Calculated properties

Compound & Space group & Method & Remark & Enthalpy of mixing ΔH_mix from the R3m end members Ge9Si and Ge9Sn [meV/atom] \\
\hline
Ge18SnSi & Cm & DFT (PBE) & doubtful: it includes the strain energy of another functional's geometry & 0.583 \\